| Compound | Symmetry | System | Method | Formation energy [eV per atom] | expt. |
|---|---|---|---|---|---|
| nickel titanium nitride NiTi₇N₈ | Fm3̄m, #225 | - | r2SCAN | -1.66 | - |
| Al₂GeSiTe₆ | P1, #1 | - | r2SCAN+rVV10 | -0.26 | - |
| Sr-Nb compound SrNb | Pbcm, #57 | - | r2SCAN | 0.04 | - |
| gallium aluminum boride Ga₂AlB₃ | P3̄m1, #164 | - | r2SCAN | 0.10 | - |
| cesium nickel iron oxide Cs₂NiFeO₄ | P222₁, #17 | - | r2SCAN+U | -1.47 | - |
| Y2HfSi | C2/m | - | r2SCAN | -0.48 | - |
| magnesium aluminum nitride Mg₃Al₃N₅ | P1, #1 | - | HSE06 | -1.14 | - |
| MoSr₂OS₃ | P1, #1 | - | r2SCAN | -1.97 | - |
| MgBeO2 | Pmn21 | - | r2SCAN | -2.94 | - |
| zirconium nitride Zr₂N | P6₃/mmc, #194 | without spin polarization | r2SCAN | -1.30 | - |
| calcium iron copper arsenide Ca₃Fe₂Cu₂As₄ | Pm, #6 | - | r2SCAN | -0.68 | - |
| bismuth manganese oxide BiMnO₃ | P2₁/c, #14 | - | r2SCAN+U | -1.67 | - |
| zirconium selenide ZrSe₄ | P2₁, #4 | - | r2SCAN+rVV10 | -0.93 | - |
| SnO | P21/c | - | r2SCAN+U+rVV10 | -1.43 | SnO (P4/nmm): formation enthalpy -286.2 kJ/mol (298 K) |
| Cu2HfO4 | R-3m | - | r2SCAN | -1.75 | - |
| Mn-Ni-Sn compound Mn₂NiSn | F4̄3m, #216 | - | r2SCAN | -0.11 | - |
| silver hafnium titanium oxide Ag₂HfTiO₅ | P1, #1 | - | r2SCAN | -2.37 | - |
| ruthenium tungsten oxide Ru₂WO₇ | Pc, #7 | - | r2SCAN+rVV10 | -1.63 | - |
| calcium oxide Ca₄O₃ | P3̄m1, #164 | - | r2SCAN | -2.71 | - |
| lead titanium oxide Pb₃TiO₄ | Pmc2₁, #26 | - | r2SCAN+U+rVV10 | -1.82 | - |
| bismuth nickel sulfide Bi₂NiS₅ | P1̄, #2 | - | r2SCAN+rVV10 | -0.38 | - |
| niobium chromium carbide Nb₅CrC₅ | Cm, #8 | - | r2SCAN | -0.54 | - |
| C₂NF₃ | P2₁/c, #14 | - | HSE06+D3 | -0.91 | - |
| gold niobium sulfide AuNbS₂ | P6₃/mmc, #194 | without spin polarization | r2SCAN+rVV10 | -0.96 | - |